Q: What does B2GP-PLYP-D3(BJ)//ωB97X-D3(BJ) give for gaseous Cr(CO)5(SMe2) (name: pentacarbonyl(dimethyl sulfide)chromium) (remark: not checked against measurements; the double hybrid and the other functionals disagree)?
A: The vertical IE is 8.41 eV and the AIE is 8.34 eV.

Q: What does CCSD(T)//ωB97X-D3(BJ) give for gaseous LaH(OEt)2 (name: diethoxohydridolanthanum) (remark: not checked against measurements)?
A: The vertical IE is 8.12 eV, the adiabatic ionisation potential (AIP) for forming the rearranged cation is 6.79 eV, the electron affinity at the fixed neutral geometry is 0.50 eV, the adiabatic electron affinity is 0.58 eV and the first VDE of the corresponding monoanion is 0.68 eV.